Task: estimate the r²SCAN result for TiPd<sub>6</sub>Al (space group P4/mmm).
Answer: absorption cross section per unit volume of a small sphere in water from 400 to 700 nm 10 μm²/μm³ and absorption cross section per unit volume of a small sphere in water from 700 to 1350 nm 2.8 μm²/μm³

Task: estimate the r²SCAN result for Sc3IrPd2 (space group P4/mmm).
Answer: plasma energy 5.42 eV, RMS Fermi velocity 6.10 ×10⁵ m/s, resistivity–mean free path product (ρλ) 11.0 ×10⁻¹⁶ Ω m², minimum unscreened plasma frequency 4.89 eV, largest principal plasma frequency 6.34 eV and resistivity–mean free path product along the best axis 8.74 ×10⁻¹⁶ Ω m²